Formula  System  Method  Remark  Result
am-SiO$_2$ with a surface OH concentration of 4.1 per nm²  C atom (in C4H11O2Si; bonded to 2 H and 2 C) of the adsorbed product of the step O-Si(nPr)(OMe)2* + H2O → O-Si(nPr)(OH)(OMe)* + MeOH (earlier: Si(nPr)(OMe)3 binds at O-H and loses OMe as MeOH), coverage 0.69 per nm²  HSE06 ΔSCF on r2SCAN+rVV10 geometries  not checked against measurements; one small patch, and a learned potential made the glass; the surface is metastable, as it has a lower form; the product may have lower forms  core-level C 1s binding-energy shift (relative to C bonded to 2 H and 2 C in gaseous Si(nPr)(OMe)3) -0.52 eV
bare Ru(0001) surface  C atom (in C2H5S; bonded to 2 H, C and S) of the adsorbed product of the step EtSH → SEt* + H* (EtSH dissociates at a bond to H), coverage 0.99 per nm²  r2SCAN ΔSCF on r2SCAN+rVV10 geometries  not checked against measurements; the product may have lower forms  core-level C 1s binding-energy shift (relative to C bonded to 2 H, C and S in gaseous EtSH, after adding the adsorbate-free surface's work function) -1.56 eV; initial-state part of the C 1s shift (relative to C bonded to 2 H, C and S in gaseous EtSH, after adding the adsorbate-free surface's work function) 1.30 eV; final-state (screening) part of the C 1s shift (relative to C bonded to 2 H, C and S in gaseous EtSH, after adding the adsorbate-free surface's work function) -2.86 eV